B2GaP3 [Imm2, #44]; MS-PBEl; heat of formation: -0.3 eV per atom
baddeleyite-type titanium dioxide, under +4.5% shear between [100] and [010]; HSE06 hybrid DFT; calculated Eg^dir: 3.951 eV; vs experiment: unstrained TiO2 (anatase, I41/amd): smallest direct gap = 3.5 eV
Li2TeF6 [P-31m]; GGA-PBEsol; wavenumber of the lowest-lying optical phonon at the Brillouin zone centre (negative if imaginary): 60.06 1/cm; one-third of the trace of the high-frequency dielectric tensor: 2.741; direction-averaged n(0): 1.656; optical anisotropy Δn (ne − no): 0.004
AuCuRb2Se2 [C2/m, #12], ε_[100] = +1%, uniaxial; HSE06 hybrid DFT; calculated Eg^dir: 2.380 eV